Ti2VAu (P42/mmc), neutral Ti vacancy, 32-atom cell / r²SCAN / mean radial shift ⟨Δr⟩ of the defect's first neighbours (negative if inward) -0.028 Å / maximum host-atom displacement 0.259 Å
eta-carbide Nb₃Cr₃C, vanadium substituting for Cr (6-fold site), 1 out of 12 / PBEsol / energy of substitution -0.16 eV